Compound & Method & Remark & 0 K bond dissociation energy [eV] \\
\hline
gas-phase dissociation Co(CO)2(NO)(PMe3) → Co(CO)(NO)(PMe3) + CO & ωB97M-V//ωB97X-D3(BJ) & not checked against measurements; far from the other functionals; spin-contaminated & 1.26 \\